{"formula": "monoclinic HfO2", "sg": "P21/c", "case": "Lu on Hf's site next to Zr on Hf's site, charge +1, spin 1, about C1 symmetry, nucleus: O with 1 Zr at 2.07 Å, 1 Hf at 2.10 Å, 1 O at 2.34 Å and 1 Lu at 2.43 Å, 2.95 Å from the atom with the most spin", "xc": "r2SCAN on HSE06 geometries", "remark": "in a test radical the isotropic part was over 25% off the all-electron value", "isotropic ¹⁷O hyperfine coupling a [MHz]": -34.9, "axial ¹⁷O hyperfine coupling b (A∥ = a + 2b) [MHz]": -34.8}
{"formula": "α-Al2O3", "sg": "R-3c", "case": "Mn on Al's site, charge +1, spin 3/2, about C3 symmetry, nucleus: O with 3 Al at 1.88 to 2.02 Å and 1 Mn at 1.92 Å, 1.92 Å from the atom with the most spin, mean of 3 alike", "xc": "r2SCAN on HSE06 geometries", "remark": "in a test radical the isotropic part was over 25% off the all-electron value", "isotropic ¹⁷O hyperfine coupling a [MHz]": -0.84, "axial ¹⁷O hyperfine coupling b (A∥ = a + 2b) [MHz]": 2.14}
{"formula": "monoclinic ZrO2", "sg": "P21/c", "case": "F on O's site next to Ge on Zr's site, charge 0, spin 1/2, on the O site with 3 Zr at a mean 2.09 Å, about C1 symmetry, nucleus: O with 3 Zr at 2.11 to 2.19 Å, 2.43 Å from the atom with the most spin", "xc": "r2SCAN on HSE06 geometries", "remark": "this charge is never the stable one; in a test radical the isotropic part was over 25% off the all-electron value", "isotropic ¹⁷O hyperfine coupling a [MHz]": -35.6, "axial ¹⁷O hyperfine coupling b (A∥ = a + 2b) [MHz]": -7.77}